| Crystal | System | Functional | Remark | Result |
|---|---|---|---|---|
| bilayer of GaSe-type Ga2SSe (Se-Ga-Ga-S from the bottom) on PtSe2 in AbC BccB stacking | site order bottom to top, uppercase = anion, coherently strained layers | optB86b-vdW | not checked against measurements; sensitive to the choice of valence shells | energy relative to AbC AbbA stacking 2.25 meV per unit cell; interlayer separation measured between the facing planes of atoms 3.152 angstrom |
| a parallel bilayer of GaSe-type AlSe on ZrS2 midway between AbC AbbA and AbC BccB stacking | sites lettered from the bottom, anions in capitals, strained to a common lattice | DFT-LDA | not checked against measurements | energy relative to AbC AbbA stacking 23.34 meV per unit cell; interlayer separation measured between the facing planes of atoms 3.082 angstrom; electrostatic potential of the top vacuum region relative to the bottom one 161.3 mV |